First-principles data

Compound, Symmetry, System, Functional, Result
Zr4N3, C2/m, -, r2SCAN meta-GGA, V/N 14 Å³/atom
hexagonal Pb3CdZr5, P6_3/mcm, (0001) surface plane, r2SCAN meta-GGA, E_vac − EF 3.5 eV
SrZn2P2, P-3m1, -, r2SCAN meta-GGA, modulus of rigidity 47 GPa; Young modulus 115 GPa
Mg2Co5B4, Pbam, "double counting: fixed, bands: r2scan, kelvin: 600", "r²SCAN+DMFT at 600 K with a fixed double counting, paramagnetic", paramagnetic DMFT band gap 0.0 eV; mass renormalisation factor within DMFT 1.45; Sommerfeld constant per formula unit calculated within DMFT 24.0 mJ/(mol K²); largest long-lived local moment along one axis in paramagnetic DMFT 0.24 μ_B; largest unscreened (instantaneous) local moment along one axis within DMFT 1.41 μ_B
VW3, Fm-3m, -, r2SCAN meta-GGA, heat of formation -0.1 eV per atom
pyrite-type PbO2, Pa-3, -, r²SCAN+rVV10, total magnetic moment per atom 0.0 μB/atom
orthorhombic TiAsTe, Immm, -, revTPSS, bulk modulus B0 90 GPa
trigonal K3I2Br, P-3m1, -, r2SCAN meta-GGA, total magnetic moment per atom 0.0 μB/atom